First-principles data

1. borophosphosilicate glass (BPSG) with 3 B and 2 P atoms per 14 Si atoms (Si28B6P4O75 cell), reaction Si-O + H2O → Si-OH + H-O of one molecule with one Si-O bond, for a single site chosen for its low-energy transition state, bond length 1.66 Å, the Si under attack bound to 4 O and the departing O to 1 P and 1 Si at 123° to that bond: PBE0-D3(BJ) on r²SCAN+rVV10 geometries (remark: the glass is a bond-switching model) calculated supercell bandgap at the Γ point prior to insertion of the molecule 7.81 eV